Calculated properties

When an O atom (neighbours Ga at 1.81 Å (which has 4 O), Ga at 1.86 Å (3 O), In at 2.25 Å (6 O); 2.69 Å from the defect) at an O vacancy (charge +1; the missing O was bonded to 1 In, 1 Ga and 2 Zn; nearest metals Ga at 1.7 Å, Zn at 2.2 Å, In at 2.4 Å, Zn at 2.9 Å and Ga at 3.2 Å) in amorphous multicomponent oxide with In, Ga and Zn cations in a mole ratio of 1:1:2 is calculated with HSE06 on r2SCAN geometries (remark: not checked against measurements; a learned potential made the glass; this form is never the stable one in HSE06), the oxygen-17 isotropic hyperfine coupling (HFC) is -46.0 MHz, the ¹⁷O hyperfine coupling Axx (smallest-magnitude principal value) is -33.3 MHz, the intermediate-magnitude principal component of the oxygen-17 hyperfine interaction is -34.1 MHz and the largest-magnitude ¹⁷O A-tensor principal component is -70.5 MHz.
We ran ωB97M-V//r2SCAN+rVV10 with a CCSD(T) cluster correction on the etch step (*Si)2Si(OH)2 + H2O(g) → (*Si)Si(OH)3 + *SiH (H2O breaking the Si-Si back bond; once the site has reacted with 1 H2O) on Si(100)-(2×1):H with one H on each dimer atom (cell area 1.18 nm²) (remark: not checked against measurements) and found that its reactant adsorption energy before reaction (negative means binding) is -0.45 eV and its reaction energy with the separated reactants as the zero of energy is -0.91 eV.
When the protolytic elimination of HCl from GeCl4 + HCOOH to form GeCl3OCHO in the gas phase is calculated with transition-state theory with Eckart tunneling on ωB97M-V//ωB97X-D3(BJ) (remark: this method missed its lab check on rates), the high-pressure-limit log₁₀(reaction efficiency per collision) at 100 °C is -15.4, the high-pressure-limit log₁₀(reaction efficiency per collision) at 200 °C is -13.2, the high-pressure-limit log₁₀(reaction efficiency per collision) at 300 °C is -11.8 and the high-pressure-limit log₁₀(reaction efficiency per collision) at 400 °C is -10.7.
When the aqueous oxidation of the Si-Si bond of SiH(OH)-SiH2 in the ring SiH(OH)(SiH2)3 (a cluster model of amorphous silicon) by HO2⁻ (3 extra explicit H2O, [etchant] = 1 M, multistep oxidation pathway) is calculated with r2SCAN-D4/SMD//B3LYP-D4 (remark: this method missed its lab check), the G_rel of the reactant complex (RC) at 25 °C, with the infinitely separated reactants set to zero is -16.6 kJ/mol, the activation free energy from the separated reactants to the first transition state (Si–O bond formation) at 25 °C is 10.0 kJ/mol, the Gibbs free energy change for forming the intermediate adduct from the separated reactants at 25 °C is -20.0 kJ/mol, the G(TS2) − G(separated reactants) for Si–O bond making, Si–Si and O–O bond breaking and H transfer at 25 °C is -35.0 kJ/mol and the Gibbs free energy of the product complex relative to the separated reactants at 25 °C is -567.1 kJ/mol.
We ran r2SCAN+rVV10 on rev-vdW-DF2 geometries on an ordered monolayer of the thiol C11H22S (R-SH → RS* + ½ H2, R = undec-10-enyl) on bare (110)-oriented tungsten surface (remark: not checked against measurements; a small difference, which magnifies errors) and found that its incremental reaction energy per added molecule (3.54 → 4.04 nm⁻², negative if exothermic) is -2.9 eV and its incremental reaction energy per added molecule (4.04 → 4.72 nm⁻², negative if exothermic) is -3.7 eV.
When an unsupported 8-cation-layer ZrO2 (011) slab cleaved from the monoclinic P21/c phase (H2O uptake: 4 per 38 Å² per face) is calculated with r2SCAN+rVV10 (remark: not checked against measurements; some molecules are loosely bound and turn easily; sensitive to the arrangement of H; the k-mesh can miss a band edge), the E_vac − E_VBM averaged over both surfaces is 5.38 eV, the electron affinity referenced to the mean vacuum level of the two surfaces is 1.13 eV and the calculated VBM–CBM gap (counting any surface states) is 4.24 eV.
When one impact of a neutral 25 eV F atom on clean (0001)-oriented ruthenium surface (normal impact on a slab at 0 K, aimed 0.1 Å away from the topmost Ru, with a top Ru atom 0.10 Å off the incident axis and another Ru, 2.0 Å deep, 1.48 Å off it, signed depth from the topmost host atom, negative outward) is calculated with r2SCAN molecular dynamics (remark: one trajectory, not a mean), the projectile nearest-neighbour distance after 0.5 fs is 2.96 angstrom, the projectile nearest-neighbour distance after 4.3 fs is 2.33 angstrom, the projectile nearest-neighbour distance after 8 fs is 1.70 angstrom, the projectile nearest-neighbour distance after 12.4 fs is 1.17 angstrom, the projectile nearest-neighbour distance after 14.6 fs is 1.31 angstrom and the projectile nearest-neighbour distance after 20.1 fs is 2.23 angstrom.
We ran DFT-r2SCAN on Cu on Al's site in alpha-Al2O3 [R-3c] (neutral, 2 unpaired electrons) and found that its off-center displacement of Cu is 0.01 angstrom.
We ran r2SCAN+rVV10//rev-vdW-DF2 on HCl* on Al-terminated Al3Ti(110) (remark: the same calculation in rev-vdW-DF2 missed its lab check on binding energies) and found that its harmonic-oscillator adsorption free energy at 10 Pa, 200 °C is 0.68 eV, its harmonic-oscillator adsorption free energy at 10 Pa, 300 °C is 0.87 eV and its harmonic-oscillator adsorption free energy at 10 Pa, 400 °C is 1.05 eV.
When the coherent twin boundary on (111) in BN [F-43m] (a rotation twin, with 10×10²⁰ free holes per cm³) is calculated with LDA on r2SCAN geometries (remark: not checked against measurements), the fault energy per unit area is 82.3 mJ/m².
We ran HSE06 on r2SCAN geometries on an O atom (neighbours Zn at 1.93 Å (which has 4 O), Zn at 1.96 Å (4 O), In at 2.05 Å (4 O); 3.01 Å from the defect) with the most spin in its sphere at an O vacancy (charge +1; the missing O was bonded to 1 In and 2 Zn; nearest metals Zn at 1.9 Å, Zn at 1.9 Å, In at 2.1 Å, Zn at 3.3 Å and Zn at 3.4 Å) in amorphous In-Zn oxide (In:Zn = 1:2) (remark: not checked against measurements; a learned potential made the glass; this form is never the stable one in HSE06) and found that its oxygen-17 isotropic hyperfine coupling (HFC) is -55.3 MHz, its ¹⁷O hyperfine coupling Axx (smallest-magnitude principal value) is -40.3 MHz, its intermediate-magnitude principal component of the oxygen-17 hyperfine interaction is -40.8 MHz and its largest-magnitude ¹⁷O A-tensor principal component is -84.8 MHz.
We ran rev-vdW-DF2 on the reaction cyclo[C(CHCH3)CHCHCHCH]* → CH3CHC(CH)CHCHCH* on Si-terminated CoSi2(111) and found that its C···C distance in the TS, breaking bond is 2.21 angstrom, its imaginary frequency of the transition state (magnitude, rigid slab) is 267 cm-1, its net charge on the adsorbate at the saddle point (Bader partitioning) is -1.62 e and its ZPE(TS) − ZPE(reactant state) is -0.08 eV.
When an O atom (bonded to 3 In and 1 Ga; 4.00 Å from the defect) at interstitial H (charge -1; as a hydroxyl; nearest metals Ga at 2.4 Å, In at 2.4 Å, Zn at 2.5 Å, Zn at 2.7 Å and In at 3.1 Å) in amorphous multicomponent oxide with In, Ga and Zn cations in a mole ratio of 2:2:1 is calculated with DFT-r2SCAN (remark: such values missed their lab check; a learned potential made the glass; metals trap two of the electrons, and in HSE06 such forms are almost never as stable as charge +1; includes a lasting rearrangement of the glass), the ¹⁷O quadrupolar coupling constant C_Q is -2.88 MHz and the η (EFG) is 0.30.
We ran HSE06 on r2SCAN geometries on a Ga atom (bonded to 4 O; 3.74 Å from the defect) at interstitial H (charge +1; as a hydroxyl; nearest metals Zn at 2.3 Å, In at 2.6 Å, Ga at 2.7 Å, In at 2.7 Å and In at 2.9 Å) in amorphous multicomponent oxide with In, Ga and Zn cations in a mole ratio of 4:1:1 (remark: such values missed their lab check; a learned potential made the glass; includes a lasting rearrangement of the glass) and found that its ⁷¹Ga QCC (C_Q) is -13.2 MHz.
When the 13 non-hydroxyl O atoms (those within 4 Å of the defect) at interstitial H (charge +1; as a hydroxyl; nearest metals In at 2.5 Å, In at 2.6 Å, In at 2.7 Å, In at 2.7 Å and In at 2.7 Å) in amorphous In2O3 is calculated with DFT-r2SCAN (remark: not checked against measurements; a learned potential made the glass; without the cell's charged background, about 0.2 eV higher per unit of positive charge), the mean O 1s ΔBE (initial state, same atoms, defective minus defect-free) is 0.06 eV.
When an O atom (of a hydroxyl; neighbours In at 2.20 Å (which has 6 O), In at 2.22 Å (6 O), In at 2.22 Å (6 O); H at 0.982 Å; 0.98 Å from the defect) at interstitial H (charge +1; as a hydroxyl; nearest metals Zn at 2.4 Å, Zn at 2.4 Å, In at 2.7 Å, In at 2.7 Å and In at 2.7 Å) in underdense amorphous InGaZnO4 of density 5.24 g/cm³ is calculated with LAK on r2SCAN geometries (remark: such values missed their lab check; a learned potential made the glass), the ¹⁷O quadrupolar coupling constant C_Q is -6.04 MHz and the η (EFG) is 0.36.
When a Ga atom (bonded to 4 O at 1.79 to 1.88 Å) in amorphous In-Ga-Zn oxide (In:Ga:Zn = 2:1:1) (defect-free, quenched sample 5) is calculated with DFT-r2SCAN (remark: such values missed their lab check; a learned potential made the glass), the ⁷¹Ga QCC (C_Q) is -14.5 MHz and the η (EFG) is 0.75.
We ran HSE06 ΔSCF on r2SCAN+rVV10 geometries on a Hf atom (bonded to 4 I, and to 2 O of the surface) of intact adsorbed HfI4 on amorphous SiO2 surface with Si-CH3 species at an areal density of 4.1 nm⁻² (surface coverage 0.69 nm⁻²) (remark: its lab check passed, but had no case like this; one small patch, and a learned potential made the glass; its calibration, in a metal, may not carry over; at best metastable, as a reacted form is lower; less sure for a transition metal in a compound) and found that its Hf 4f7/2 BE (vs. E_vac of the adsorbate-free surface, one-point calibration to experiment) is 21.86 eV.
We ran DFT-r2SCAN on IrIn2 [Fddd] (r2SCAN structure, axes a < b < c) and found that its G/A (ballistic) across (111) is 0.558 ×10¹⁵ S/m².
We ran LAK on r2SCAN geometries on a Ga atom (neighbours O at 1.85, 1.93, 2.02 and 2.03 Å; H at 1.61 Å; nearest metal Ga at 2.72 Å; 1.61 Å from the defect) at an O vacancy holding one H (charge +1; as H on metal; the missing O was bonded to 3 Ga; nearest metals Ga at 1.9 Å, Ga at 2.4 Å, Ga at 2.6 Å, Ga at 3.0 Å and Zn at 3.3 Å) in non-crystalline Ga-Zn oxide of metal composition Ga:Zn = 2:1 (remark: such values missed their lab check; a learned potential made the glass; includes a lasting rearrangement of the glass; the sign means little, as η is near 1) and found that its ⁷¹Ga QCC (C_Q) is 14.1 MHz and its η (EFG) is 0.96.
We ran HSE06 + Boltzmann transport with a constant relaxation time on Au2CaSi2 [I4/mmm] (r2SCAN-optimized geometry) (remark: the same calculation in r2SCAN missed its lab check on Hall coefficients for a constant mean free path) and found that its ordinary Hall effect (OHE) coefficient in a weak a-axis magnetic field at 295 K (negative for electrons) is -0.338 ×10⁻¹⁰ m³/C, its initial slope dρ_H/dB of the ordinary Hall resistivity at 295 K for B ∥ c (negative if electron-like) is -0.226 ×10⁻¹⁰ m³/C and its direction-averaged ordinary low-field Hall coefficient RH at 295 K (negative for electrons) is -0.301 ×10⁻¹⁰ m³/C.
When Ru on Si's site paired with one Si vacancy in Ru2Si [Pnma] is calculated with PBEsol + transition-state theory with r2SCAN vibrations (remark: the same calculation in r2SCAN missed its lab check on diffusion in compounds; its lowest form is Ru vacancy plus 2 × Ru on Si's site; a lower path may exist), the log10 of the defect diffusion coefficient along the a axis in cm²/s at 300 °C is -33.7.
When the reaction H* + H* → H2(g) (recombinative desorption) at the two atoms of one dimer (Si-H and C-H) on hydrogen-covered silicon (001) 2×1 surface (surface supercell of 2.36 nm²) is calculated with transition-state theory on ωB97M-V//r2SCAN+rVV10 with a CCSD(T) cluster correction (remark: r2SCAN+rVV10 missed its lab check on barriers), the log10 k (k in s⁻¹) at 400 °C is -10.2, the log10 k (k in s⁻¹) at 600 °C is -4.7, the log10 k (k in s⁻¹) at 800 °C is -1.3 and the log10 k (k in s⁻¹) at 1000 °C is 1.1.
When Mo(CO)4* on Si-terminated Mo3Si(110) is calculated with rev-vdW-DF2 (remark: some starts fell apart, so it may be short-lived), the d_min(Mo–Si), adsorbate Mo to surface Si is 2.74 angstrom, the d_min(Mo_ads-Mo_surf) is 2.89 angstrom, the r_max(Mo–C), adsorbate-internal bonds is 2.04 angstrom and the C–O bond length in the adsorbate is 1.16 angstrom.